silanol-terminated SiO2 (α-cristobalite, (101) face) with 4.9 single ≡Si–OH sites per nm², C atom (in a molecule with no bond to the surface; bonded to 2 O and C) of intact adsorbed acetic acid, adsorbate coverage of 0.61 per nm² | PBEsol ΔSCF on r²SCAN+rVV10 geometries (remark: not checked against measurements; less sure, as electrons probably drifted into a level that the hole pulls down) | C 1s CLS vs. the C site with 2 O and one C as bonded neighbors in gas-phase AcOH 0.01 eV